Simulation summary

InGa2AlO6 (R3), neutral H in an interstitial position, 40-atom supercell, elemental reference states / PBE / defect formation energy 1.74 eV